DFT results

## L10 TaIr
DFT-r2SCAN results
formation energy per atom: -0.65 eV atom⁻¹